Computed values

When Ge on Si's site with added H near the interface of nitrided SiO2 on the polar faces of 4H-SiC (3.2 Å into the 4H-SiC from interface 1, the Si face, (0001), of 4H-SiC against nitrided SiO2) is calculated with HSE06 (remark: one site in one model), the spin-only total magnetic moment of the supercell, charge state 0 is 1 μ_B and the highest Hirshfeld atomic spin density, on Ge, q = 0 is 0.33 μ_B.
We ran HSE06 on V_O with 2 H added near the interface of Al2O3 on As-terminated In0.5Ga0.5As(001) (1.0 Å into the amorphous Al2O3 from interface 1, the upper As-terminated (001) face of In0.5Ga0.5As against Al2O3) (remark: one site in one model) and found that its spin-only total magnetic moment of the supercell, charge state 0 is 0.00 μ_B.
When an O vacancy near the SiO2/Si(001) interface (model 3) (0.4 Å into the amorphous SiO2 from interface 1, at a site bonded to 2 Si) is calculated with HSE06 (remark: one site in one model), the spin-only total magnetic moment of the supercell, charge state +2 is 0.00 μ_B and the shortest Si···Si separation across the vacancy, charge state +2 is 4.20 angstrom.
We ran HSE06 on an O vacancy with 2 N in place of 2 O beside it near the interface of monoclinic HfO2(001) on amorphous SiO2 (0.7 Å into the monoclinic HfO2 from interface 1) (remark: one site in one model; involves a charge at which two N have bonded as N2 or its anion; the defect moves or rebonds away from this site) and found that its spin-only total magnetic moment of the supercell, charge state +4 is 0.00 μ_B.
We ran HSE06 on O interstitial near the amorphous HfO2/amorphous InGaZn4O7 interface (1.0 Å into the amorphous InGaZn4O7 from interface 2, bonded to 2 O at charge +2, bonded to 2 Hf + 1 Zn at charge -2) (remark: one site in one model; the defect moves or rebonds away from this site) and found that its spin-only total magnetic moment of the supercell, charge state 0 is 0.00 μ_B, its O–Zn bond length, the shortest bond of the O atom, in charge state 0 is 1.967 angstrom and its intrinsic atomic orbital (IAO) partial charge of O in charge state 0 is -1.08 e.